Calculated properties

Calculations on an In atom (bonded to 5 O; 3.68 Å from the defect) at an O vacancy holding one H (charge -1; as H on metal; the missing O was bonded to 3 In and 1 Ga; nearest metals In at 2.2 Å, In at 2.2 Å, Ga at 2.6 Å, In at 2.9 Å and In at 3.0 Å) in amorphous mixed oxide of indium, gallium and zinc in the atomic proportions 4:1:1 with DFT-r2SCAN (remark: such values missed their lab check, which had only other elements; a learned potential made the glass; metals trap two of the electrons, and in HSE06 such forms are almost never as stable as charge +1; includes a lasting rearrangement of the glass) yield a ¹¹⁵In NQCC (C_Q) of 285 MHz and a quadrupolar asymmetry parameter η_Q of 0.78. With DFT-r2SCAN, we obtain for an In atom (bonded to 6 O at 2.02 to 2.52 Å) in amorphous mixed oxide of indium, gallium and zinc in the atomic proportions 3:1:2 (defect-free, melt-quenched sample 1) (remark: such values missed their lab check, which had only other elements; a learned potential made the glass) a ¹¹⁵In NQCC (C_Q) of -254 MHz and a quadrupolar asymmetry parameter η_Q of 0.40. With r²SCAN with semicore states, we obtain for an In atom (bonded to 7 O at 2.12 to 2.52 Å) in amorphous mixed oxide of indium, gallium and zinc in the atomic proportions 1:1:2 (defect-free, melt-quenched sample 5) (remark: such values missed their lab check, which had only other elements; a learned potential made the glass) a ¹¹⁵In NQCC (C_Q) of -111 MHz. Calculations on an In atom (bonded to 4 O and 1 H; to 4 O without the defect; 1.98 Å from the defect) at interstitial H (charge -1; as H on metal; nearest metals Zn at 1.9 Å, In at 2.0 Å, In at 2.2 Å, Zn at 3.2 Å and Ga at 3.3 Å) in amorphous In-Ga-Zn oxide (In:Ga:Zn = 5:1:6) with DFT-r2SCAN (remark: such values missed their lab check, which had only other elements; a learned potential made the glass; usually not the lowest form at this charge) yield a ¹¹⁵In NQCC (C_Q) of 149 MHz and a quadrupolar asymmetry parameter η_Q of 0.45. With LAK on r²SCAN geometries, we obtain for an In atom (bonded to 6 O at 2.13 to 2.28 Å) in amorphous mixed oxide of indium, gallium and zinc in the atomic proportions 4:2:3 (defect-free, melt-quenched sample 4) (remark: such values missed their lab check, which had only other elements; a learned potential made the glass) a ¹¹⁵In NQCC (C_Q) of -129 MHz. With DFT-r2SCAN, we obtain for an In atom (with a share of the trapped electrons; neighbours O at 2.19, 2.20, 2.23 and 2.25 Å; nearest metal In at 2.89 Å; 4.91 Å from the defect) at interstitial H (charge -1; as a hydroxyl; nearest metals Ga at 2.4 Å, Ga at 2.7 Å, In at 2.7 Å, Ga at 2.8 Å and Ga at 3.1 Å) in amorphous In-Ga-Zn oxide (In:Ga:Zn = 2:1:1) (remark: such values missed their lab check, which had only other elements; a learned potential made the glass; the structure isn't a minimum in HSE06; it may ionize in a larger cell; metals trap two of the electrons, and in HSE06 such forms are almost never as stable as charge +1) a ¹¹⁵In NQCC (C_Q) of -222 MHz and a quadrupolar asymmetry parameter η_Q of 0.89. Calculations on an In atom (bonded to 5 O and 1 H; to 6 O without the defect; 1.74 Å from the defect) at interstitial H (charge -1; as H on metal; nearest metals Ga at 1.7 Å, In at 1.7 Å, Ga at 2.6 Å, In at 2.9 Å and In at 3.4 Å) in amorphous In-Ga-O with In:Ga = 3:1 with LAK on r²SCAN geometries (remark: such values missed their lab check, which had only other elements; a learned potential made the glass; usually not the lowest form at this charge; includes a lasting rearrangement of the glass) yield a ¹¹⁵In NQCC (C_Q) of -245 MHz. Calculations on an In atom (bonded to 5 O; 3.58 Å from the defect) at an O vacancy holding one H (charge -1; as H on metal; the missing O was bonded to 1 In and 3 Zn; nearest metals Zn at 1.5 Å, Zn at 1.7 Å, Zn at 1.8 Å, Zn at 2.6 Å and Zn at 2.9 Å) in amorphous In-Zn-O with In:Zn = 1:3 with DFT-r2SCAN (remark: such values missed their lab check, which had only other elements; a learned potential made the glass; metals trap two of the electrons, and in HSE06 such forms are almost never as stable as charge +1) yield a ¹¹⁵In NQCC (C_Q) of -116 MHz and a quadrupolar asymmetry parameter η_Q of 0.48. Calculations on an In atom (bonded to 6 O; 3.02 Å from the defect) at interstitial H (charge +1; as a hydroxyl; nearest metals Ga at 2.5 Å, Ga at 2.6 Å, In at 2.7 Å, In at 3.0 Å and In at 3.0 Å) in amorphous In-Ga oxide (In:Ga = 1:1) with DFT-r2SCAN (remark: such values missed their lab check, which had only other elements; a learned potential made the glass) yield a ¹¹⁵In NQCC (C_Q) of 333 MHz and a quadrupolar asymmetry parameter η_Q of 0.73. With HSE06 on r²SCAN geometries, we obtain for an In atom (bonded to 5 O and 1 H; to 6 O without the defect; 2.01 Å from the defect) at an O vacancy holding two H (charge 0; as two H on metals; the missing O was bonded to 3 In; nearest metals In at 2.0 Å, In at 2.1 Å, In at 2.3 Å, In at 2.8 Å and In at 3.3 Å) in amorphous In-Zn oxide (In:Zn = 5:1) (remark: such values missed their lab check, which had only other elements; a learned potential made the glass) a ¹¹⁵In NQCC (C_Q) of -151 MHz. With DFT-r2SCAN, we obtain for an In atom (bonded to 6 O at 2.06 to 2.56 Å) in amorphous InGaZnO4 (cooled at 270 K/ps) (defect-free, quenched sample 3) (remark: such values missed their lab check, which had only other elements; a learned potential made the glass) a ¹¹⁵In NQCC (C_Q) of 40 MHz and a quadrupolar asymmetry parameter η_Q of 0.70. Calculations on an In atom (bonded to 5 O at 2.03 to 2.47 Å) in amorphous In-Ga-Zn oxide (In:Ga:Zn = 1:3:6) (defect-free, quenched sample 1) with DFT-r2SCAN (remark: such values missed their lab check, which had only other elements; a learned potential made the glass) yield a ¹¹⁵In NQCC (C_Q) of 266 MHz and a quadrupolar asymmetry parameter η_Q of 0.84. Calculations on an In atom (bonded to 6 O at 2.05 to 2.31 Å) in amorphous In₂O₃ (defect-free, melt-quenched sample 4) with DFT-r2SCAN (remark: such values missed their lab check, which had only other elements; a learned potential made the glass) yield a ¹¹⁵In NQCC (C_Q) of -173 MHz and a quadrupolar asymmetry parameter η_Q of 0.87. With r²SCAN with semicore states, we obtain for an In atom (bonded to 5 O at 2.06 to 2.21 Å) (the highest in coupling of 3 such) in amorphous mixed oxide of indium, gallium and zinc in the atomic proportions 10:1:1 (defect-free, melt-quenched sample 1) (remark: such values missed their lab check, which had only other elements; a learned potential made the glass; the sign means little, as η is near 1) a ¹¹⁵In NQCC (C_Q) of -272 MHz. Calculations on an In atom (bonded to 5 O; 3.49 Å from the defect) at an O vacancy holding one H (charge +1; as H on metal; the missing O was bonded to 3 In and 1 Zn; nearest metals In at 2.0 Å, In at 2.3 Å, In at 2.5 Å, Zn at 2.6 Å and Zn at 2.6 Å) in amorphous In-Zn-O with In:Zn = 1:1 with HSE06 on r²SCAN geometries (remark: such values missed their lab check, which had only other elements; a learned potential made the glass) yield a ¹¹⁵In NQCC (C_Q) of -173 MHz. Calculations on an In atom (bonded to 6 O at 2.05 to 2.62 Å) in amorphous mixed oxide of indium, gallium and zinc in the atomic proportions 3:1:1 (defect-free, melt-quenched sample 1) with r²SCAN with semicore states (remark: such values missed their lab check, which had only other elements; a learned potential made the glass) yield a ¹¹⁵In NQCC (C_Q) of 233 MHz. Calculations on an In atom (bonded to 5 O at 2.04 to 2.61 Å) in amorphous mixed oxide of indium, gallium and zinc in the atomic proportions 1:3:2 (defect-free, melt-quenched sample 1) with DFT-r2SCAN (remark: such values missed their lab check, which had only other elements; a learned potential made the glass) yield a ¹¹⁵In NQCC (C_Q) of 265 MHz and a quadrupolar asymmetry parameter η_Q of 0.86. With HSE06 on r²SCAN geometries, we obtain for an In atom (bonded to 6 O; 3.78 Å from the defect) at an O vacancy holding one H (charge +1; as H on metal; the missing O was bonded to 1 In, 2 Ga and 1 Zn; nearest metals Ga at 1.8 Å, In at 2.0 Å, Ga at 2.5 Å, Zn at 2.6 Å and Ga at 3.7 Å) in amorphous In-Ga-Zn oxide (In:Ga:Zn = 1:2:1) (remark: such values missed their lab check, which had only other elements; a learned potential made the glass) a ¹¹⁵In NQCC (C_Q) of -437 MHz. Calculations on an In atom (with a share of the trapped electrons; neighbours O at 2.14, 2.18, 2.26 and 2.56 Å; nearest metal Ga at 2.63 Å; 1.39 Å from the defect) at an O vacancy (charge 0; the missing O was bonded to 1 In and 2 Ga; nearest metals In at 1.4 Å, Ga at 2.0 Å, Ga at 2.5 Å, Zn at 3.5 Å and Ga at 3.5 Å) in amorphous mixed oxide of indium, gallium and zinc in the atomic proportions 2:3:1 with HSE06 on r²SCAN geometries (remark: such values missed their lab check, which had only other elements; a learned potential made the glass) yield a ¹¹⁵In NQCC (C_Q) of 355 MHz and a quadrupolar asymmetry parameter η_Q of 0.65. Calculations on an In atom (bonded to 4 O and 1 H; to 5 O without the defect; 2.13 Å from the defect) at interstitial H (charge -1; as H on metal; nearest metals Zn at 1.7 Å, Zn at 1.8 Å, In at 2.1 Å, Zn at 3.1 Å and Zn at 3.7 Å) in amorphous In-Zn-O with In:Zn = 1:2 with HSE06 on r²SCAN geometries (remark: such values missed their lab check, which had only other elements; a learned potential made the glass; usually not the lowest form at this charge) yield a ¹¹⁵In NQCC (C_Q) of 263 MHz. With LAK on r²SCAN geometries, we obtain for an In atom (bonded to 5 O at 2.03 to 2.46 Å) in amorphous In-Ga-O with In:Ga = 2:1 (defect-free, melt-quenched sample 1) (remark: such values missed their lab check, which had only other elements; a learned potential made the glass) a ¹¹⁵In NQCC (C_Q) of 202 MHz. Calculations on an In atom (with a share of the trapped electrons; neighbours O at 2.18, 2.19, 2.22, 2.23 and 2.37 Å; nearest metal In at 2.79 Å; 2.87 Å from the defect) at interstitial H (charge -1; as a hydroxyl; nearest metals Zn at 2.4 Å, Zn at 2.5 Å, In at 2.8 Å, In at 2.9 Å and In at 2.9 Å) in amorphous mixed oxide of indium, gallium and zinc in the atomic proportions 2:2:1 with DFT-r2SCAN (remark: such values missed their lab check, which had only other elements; a learned potential made the glass; metals trap two of the electrons, and in HSE06 such forms are almost never as stable as charge +1; includes a lasting rearrangement of the glass) yield a ¹¹⁵In NQCC (C_Q) of -175 MHz and a quadrupolar asymmetry parameter η_Q of 0.63. With DFT-r2SCAN, we obtain for an In atom (bonded to 5 O at 2.04 to 2.40 Å) in amorphous mixed oxide of indium, gallium and zinc in the atomic proportions 5:1:3 (defect-free, melt-quenched sample 4) (remark: such values missed their lab check, which had only other elements; a learned potential made the glass) a ¹¹⁵In NQCC (C_Q) of -293 MHz and a quadrupolar asymmetry parameter η_Q of 0.39. Calculations on an In atom (bonded to 5 O; 3.78 Å from the defect) at an O vacancy (charge 0; the missing O was bonded to 2 In and 1 Zn; nearest metals Zn at 1.7 Å, In at 1.9 Å, In at 2.1 Å, In at 3.3 Å and Zn at 3.5 Å) in amorphous mixed oxide of indium, gallium and zinc in the atomic proportions 2:1:3 with LAK on r²SCAN geometries (remark: such values missed their lab check, which had only other elements; a learned potential made the glass; it may ionize in a larger cell) yield a ¹¹⁵In NQCC (C_Q) of -160 MHz.